When Mg-doped m-HfO2 (P21/c), 3.12 cat% Mg, with 1.56% compensating O vacancies (polar-phase (001) in-plane lattice, ε_∥ = +3%, this phase in its lowest-energy epitaxial orientation, single quasirandom Hf31MgO63 supercell) is calculated with r²SCAN+rVV10, the average QTAIM atomic charge of Mg is 1.77 e, the average QTAIM atomic charge of Hf is 2.72 e and the average QTAIM atomic charge of O is -1.37 e.